Simulation summary

[PBEsol] Ni1 Pt1 Si2, (010)-oriented slab, thickness: approx. 12 Å, indexing: ordered cell, substitution: Pd for outermost Pt: mean nearest-neighbour distance = 2.319 Å, out-of-plane distance between the outermost atoms = 10.32 Å, nearest-neighbour distance from a substitution site to the rest of the slab = 2.376 Å
[revPBE+D3] Ge1 N4 Si2 in P2_1/m, (010) surface, d_slab = 5.9 Å: ionization potential (IP) = 5.94 eV
[PBE] Al3 Hf1 Ni3 Zr2 in Amm2, (010) surface, d_slab = 5.9 Å: density of electronic states g(E) within roughly 0.2 eV on either side of the Fermi level = 0.957 states/eV per atom
[PBEsol] Ti5VO10 in Amm2, N substituting for O (site 1 of 6), 10% N: density of electronic states g(E) within roughly 0.4 eV on either side of the Fermi level = 0.448 states/eV per atom, spin polarisation near the Fermi level = 23.31 %, total spin magnetic moment of the cell = 2.36 μB, largest atomic spin magnetic moment = 1.500 μB
[PBEsol] Al1 In1 O3 in P6_3/mmc, (10-10) surface, d_slab = 11.3 Å: specific surface energy = 1.08 J/m^2
[PBE] Mo1 Se4 Ta1, Nb-for-Ta substitution in a sheet, 25% Nb substitution (remark: doubtful): density of electronic states g(E) within roughly 0.4 eV on either side of the Fermi level = 0.515 states/eV per atom
[r2SCAN] rutile zinc fluoride in P4_2/mnm, Al-for-Zn substitution, 1 out of 8: calculated widest band gap in the vicinity of the Fermi level = 4.051 eV, calculated electronic gap between occupied and empty levels = 0.000 eV [experimental value: undoped ZnF2 (P42/mnm): band gap 7.0 eV]
[HSE06@PBE] β-Ge3N4 in P63/m, (0001) surface, 4.6 Å film: calculated E_gap = 1.45 eV
[LDA] WMoSe4 in Pmma, sheet, 1 layer: ionization potential (IP) = 5.46 eV
[HSE06+D3(BJ)] Ge3 N8 Si3 in R3, In-for-Ge substitution, 1 out of 6: calculated electronic gap between occupied and empty levels = 0.334 eV
[PET-MAD-S 1.6+D3(BJ) (machine-learned potential)] 3R-molybdenum diselenide, As-for-Se substitution (site 2 of 2), 1 out of 24: substitutional energy = 0.98 eV
[PBEsol] Al2 Cu1 in P-3m1, Ga-for-Al substitution, +2% (0001) biaxial strain ({111} of the parent cubic lattice), 1 out of 18 replaced (remark: doubtful): substitutional energy = 0.07 eV
[PBEsol] N1 Zr2 in P4_2/mnm, (100) surface, d_slab = 13.4 Å: vacuum work function = 3.35 eV
[PET-MAD-S 1.6 (machine-learned potential)] Si3CGe2 in P3m1, Sb substituting for Ge (site 1 of 2), 1 in 8: substitutional energy = 1.30 eV
[PBE+D3(BJ)] Ge1 P1 Te2 Ti1 in R3m, isolated sheet, 1 monolayer: density of electronic states g(E) within roughly 0.2 eV on either side of the Fermi level = 0.449 states/eV per atom
[PET-MAD-S 1.6 (machine-learned potential)] magnesium phosphide (Mg3P2) in Pn-3m, (111) surface, d_slab = 13.9 Å: specific surface energy = 0.50 J/m^2